rhombohedral AuRbF₆ in R-3m, using the CsAuF₆ cell parameters by r2SCAN (remark: doubtful: two programs disagree under PBEsol) -> average Rb-site bond length (12 nearest neighbors) 3.171 Å
monoclinic AuMgRbSe₂ in P2/c by r2SCAN -> average Rb-site bond length (12 nearest neighbors) 3.828 Å